Calculated properties

strontium tin phosphide SrSnP, thin film exposing the (001) face, ~9 Å thick, indexed on the ordered crystal's axes, outermost Sn replaced by Pb; HSEsol; theoretical VBM–CBM gap: 0.0 eV
chalcopyrite AgGaSe2 (I-42d), (110) surface, 8.6 Å film; PBEsol+D3(BJ); electron affinity (EA): 4.4 eV
3C-SiC (F-43m), neutral C-on-Si antisite, 54-atom cell; TPSS; theoretical widest DOS gap near the Fermi level EF: 1.315 eV; theoretical HOMO-LUMO gap: 1.315 eV; vs measured: undoped SiC (3C, F-43m): band gap = 2.39 eV
Al2NP (11-20) (P3m1, no. 156), 3.5 Å thick; RPBE+D3; electron affinity (EA): 3.0 eV